First-principles data

Li2Sn2S3 in C2/m | DFT-r2SCAN | density ρ: 3.36 g/cm^3 | energy above the convex hull of competing phases: 46 meV per atom | cohesive energy Ec: 3.53 eV per atom